DFT results

At the PBEsol level, orthorhombic In$_{4}$Ga$_{2}$P$_{3}$Sb$_{3}$ in Pmm2, #25 shows a bulk elastic modulus of 56 GPa.
According to HSE06, rhombohedral ordered OsSi$_{0.75}$Ge$_{0.25}$ in R3, #146 has a bulk elastic modulus of 239 GPa.
According to PBEsol, orthorhombic Hf$_{2}$V$_{2}$CN$_{2}$ in Imm2, #44 has a bulk elastic modulus of 237 GPa.
According to PBEsol, tetragonal Nb$_{2}$TiCN$_{2}$ in I4/mmm, #139 has a bulk elastic modulus of 295 GPa.
According to PBEsol, rhombohedral Mg$_{2}$HgZn$_{2}$Se$_{5}$ in R3m, #160 has a bulk elastic modulus of 54 GPa.
According to PET-OMat-S (machine-learned potential), W2AgRh in Pmm2 has a bulk elastic modulus of 237 GPa.
At the MACE-MPA-0 (machine-learned potential) level, AuCu6Zn in P4/mmm shows a bulk elastic modulus of 128 GPa.
At the SevenNet-0 (machine-learned potential) level, NaLuBi2O6 in R3 shows a bulk elastic modulus of 82 GPa.